Computed values

We ran AFQMC on Ga2Te3 (space group Imm2) and found that its E$_{coh}$ per atom is 2.984 eV/atom. Measurements on Ga2Te3 (F-43m) find a cohesive energy of 3.04 eV per atom (heats of formation).